Simulation summary

- Sn2HfS6, two-dimensional crystal: HSE06 (remark: doubtful: it includes the strain energy of another functional's geometry) formation energy per atom -0.8 eV atom⁻¹